Simulation summary

With SCAN, we obtain for Zr₃Cu₄Pb₂ [P6̄2m] a density of states N(E) averaged over approximately EF ± 0.4 eV of 0.367 states/eV per atom. With r²SCAN+D3(BJ)-ATM+SOC, we obtain for Hf₄N₃ [I4/mmm] a density of states N(E) averaged over approximately EF ± 0.4 eV of 0.417 states/eV per atom. With DFT-PBEsol, we obtain for B on the C site in Ti₂CN [P4/mmm] (substituted fraction x = 1/8) a density of states N(E) averaged over approximately EF ± 0.4 eV of 0.290 states/eV per atom. Calculations on Na₄CaCS [P6̄m2] with DFT (LDA) yield a density of states N(E) averaged over approximately EF ± 0.4 eV of 0.123 states/eV per atom. Calculations on neutral Ga on the Sn site in Ca₂GaSn [Amm2] (28-atom host supercell) with DFT-PBE yield a density of states N(E) averaged over approximately EF ± 0.4 eV of 0.440 states/eV per atom. With LAK, we obtain for Ta₃CN₂ [R32] a density of states N(E) averaged over approximately EF ± 0.4 eV of 0.443 states/eV per atom and a formation energy referenced to the P6̄m2 phases of TaN and TaC of -24.04 meV/atom. Calculations on a neutral N monovacancy (next to 2 Ti and 4 Zr) in ZrTiN₂ [P4/mmm] (32-atom host supercell) with DFT-PBEsol yield a density of states N(E) averaged over approximately EF ± 0.4 eV of 0.423 states/eV per atom. With DFT-PBE, we obtain for Ir₅Co₃Al₈ [Amm2] a density of states N(E) averaged over approximately EF ± 0.4 eV of 0.297 states/eV per atom. Calculations on F on the C site in HfWC [P3m1] (substituted fraction x = 1/9) with DFT-PBEsol yield a density of states N(E) averaged over approximately EF ± 0.4 eV of 0.475 states/eV per atom. Calculations on Ga on the Ge site (4-fold site) in LaRhGe₃ [I4mm] (substituted fraction x = 1/15) with DFT-r2SCAN yield a density of states N(E) averaged over approximately EF ± 0.4 eV of 0.301 states/eV per atom. With r²SCAN+D3(BJ)-ATM, we obtain for Hf₃Ge₂ [P4/mbm] a density of states N(E) averaged over approximately EF ± 0.4 eV of 0.573 states/eV per atom. Calculations on Zn on the Sb site in AgSbI₄ [P3m1] (substituted fraction x = 1/4) with PBEsol+D3(BJ) (remark: doubtful: the average over energy may be far from the value at the Fermi level itself, and can even change the other way) yield a density of states N(E) averaged over approximately EF ± 0.4 eV of 0.466 states/eV per atom. Calculations on a neutral H interstitial in ThCr2Si2 [I4/mmm] (25-atom cell) with optB86b-vdW yield a density of states N(E) averaged over approximately EF ± 0.4 eV of 0.850 states/eV per atom, a total magnetic moment per cell of 0.001 μ_B and a maximum local spin moment of 2.132 μ_B. Calculations on a neutral Al vacancy in Tc2Al [I4/mmm] (27-atom cell) with DFT-PBEsol yield a density of states N(E) averaged over approximately EF ± 0.4 eV of 0.526 states/eV per atom. Calculations on a neutral C vacancy in Sn3C2Ge [I-4m2] (30-atom cell) with DFT (LDA) yield a density of states N(E) averaged over approximately EF ± 0.4 eV of 0.263 states/eV per atom. With MS2, we obtain for CsCl-type LiPb a density of states N(E) averaged over approximately EF ± 0.4 eV of 0.336 states/eV per atom. Calculations on a neutral Li interstitial in Sn₂Si₄C₅Ge [Pm] (24-atom host supercell) with DFT-r2SCAN yield a density of states N(E) averaged over approximately EF ± 0.4 eV of 0.102 states/eV per atom. With GFN1-xTB (tight binding), we obtain for F on the S site (next to 3 Mo) in TiMoS₂Se₂ [P3m1] (substituted fraction x = 1/8) (remark: doubtful: it relaxed to a cell whose proportions differ from the given one's by over 8%) a density of states N(E) averaged over approximately EF ± 0.4 eV of 0.430 states/eV per atom. Calculations on MgCdZnCuO₄ [Pm] with DFT-PBE yield a density of states N(E) averaged over approximately EF ± 0.4 eV of 0.343 states/eV per atom, an electron spin polarization in an energy window around EF of -62.73 % and a maximum local spin moment of 0.573 μ_B. Calculations on Mn₂InB₂ [Cmmm] with DFT-PBE yield a density of states N(E) averaged over approximately EF ± 0.4 eV of 0.748 states/eV per atom. Calculations on As on the Si site (next to 6 Li, 1 Si and 3 Zn) in Li₂ZnSi₃ [Cm] (substituted fraction x = 1/12) with DFT-PBE yield a density of states N(E) averaged over approximately EF ± 0.4 eV of 0.203 states/eV per atom. With DFT-PBEsol, we obtain for Y substituting for Ca in CrB-type CaSi [Cmcm] (1 in 16) a density of states N(E) averaged over approximately EF ± 0.4 eV of 0.451 states/eV per atom. Calculations on Sn₂S₂SeTe [P3m1] with r²SCAN+rVV10 yield a density of states N(E) averaged over approximately EF ± 0.4 eV of 0.215 states/eV per atom. Calculations on As substituting for Si (6-fold site) in PdNiSi2 [P21/m] (1 in 16) with DFT-PBE yield a density of states N(E) averaged over approximately EF ± 0.4 eV of 0.339 states/eV per atom. Calculations on In2NP [R3m] with DFT (LDA) yield a density of states N(E) averaged over approximately EF ± 0.4 eV of 0.102 states/eV per atom. With DFT-PBE, we obtain for Zn on the Au site in W₂AuAl₅ [P4/mmm] (substituted fraction x = 1/4) a density of states N(E) averaged over approximately EF ± 0.4 eV of 0.261 states/eV per atom. With PW91, we obtain for AlB2-type yttrium disilicide a density of states N(E) averaged over approximately EF ± 0.4 eV of 0.522 states/eV per atom. Calculations on a neutral Zr monovacancy in TiP-type zirconium monoarsenide [P6₃/mmc] (32-atom host supercell) with DFT (LDA) yield a density of states N(E) averaged over approximately EF ± 0.4 eV of 0.411 states/eV per atom. Calculations on BaFe₂Al₉ [P6/mmm] with vdW-DF-C09 (remark: doubtful) yield a density of states N(E) averaged over approximately EF ± 0.4 eV of 0.519 states/eV per atom. With DFT (LDA), we obtain for S on the N site (next to 4 Hf and 2 Zr) in Hf₃Zr₃C₂N₂ [P1] (substituted fraction x = 1/6) a density of states N(E) averaged over approximately EF ± 0.4 eV of 0.499 states/eV per atom. Calculations on Ta3NbC3 [Cm] with DFT-r2SCAN yield a density of states N(E) averaged over approximately EF ± 0.4 eV of 0.281 states/eV per atom. Calculations on Zr₂Nb₃SiCN₃ [Cm] with DFT (LDA) yield a density of states N(E) averaged over approximately EF ± 0.4 eV of 0.380 states/eV per atom.